Relaxed structures from a DFT study of the aqueous cleavage of the In-O bond of In(OH)2(H2O)-OGa(OH)2(H2O) (a cluster model of an oxide of In, Ga, Zn or Sn, such as IGZO or ITO) by HCl; 3 further explicit waters, its parts already together

They can include metastable forms and fragments. Learned potentials proposed many of the starting structures.

The products' complex (1 Cl, 1 Ga, 15 H, 1 In and 10 O atoms, singlet), relaxed in B3LYP-D4 in a continuum of water:
28
pbc="F F F"
O -0.006 -2.1 -0.244
Ga 1.737 -1.753 0.385
O 2.593 -3.382 0.511
O 2.555 -0.475 -0.711
O 1.599 -0.753 1.954
In -0.669 1.952 -0.276
O -2.292 -1.224 0.909
O 1.576 1.88 -0.272
O -0.6 0.087 -1.573
Cl -0.866 3.992 1.121
O -0.509 0.719 1.564
O -0.951 2.896 -2.113
O -2.874 1.286 -0.078
H -0.053 -2.905 -0.781
H 1.967 2.5 -0.909
H -2.738 -1.84 1.508
H 0.357 0.217 1.723
H -1.517 -1.706 0.518
H 0.052 0.185 -2.285
H -0.374 -0.778 -1.11
H -3.332 1.342 -0.932
H -1.197 0.01 1.55
H 2.521 -0.716 -1.649
H 1.966 0.96 -0.486
H 3.526 -3.276 0.747
H -0.988 3.854 -1.974
H -2.889 0.331 0.177
H 1.406 -1.303 2.728
